{"compound": "low-density a-InGaZnO4 model with ρ = 4.75 g·cm⁻³", "system": "In atom (bonded to 5 O at 2.05 to 2.20 Å), sample 7, generated by quenching, no defect introduced", "method": "r²SCAN with semicore states", "remark": "such values missed their lab check, which had only other elements; a learned potential made the glass", "¹¹⁵In quadrupolar coupling constant C_Q [MHz]": 392}
{"compound": "amorphous indium gallium zinc oxide with an atomic ratio of In:Ga:Zn = 4:1:1", "system": "In atom (bonded to 5 O; 3.26 Å from the defect) at interstitial H (charge -1; as a hydroxyl; nearest metals In at 2.4 Å, In at 2.4 Å, In at 2.5 Å, In at 2.9 Å and Ga at 3.0 Å)", "method": "LAK on r²SCAN geometries", "remark": "such values missed their lab check, which had only other elements; a learned potential made the glass; metals trap two of the electrons, and in HSE06 such forms are almost never as stable as charge +1; includes a lasting rearrangement of the glass; the sign means little, as η is near 1", "¹¹⁵In quadrupolar coupling constant C_Q [MHz]": -224}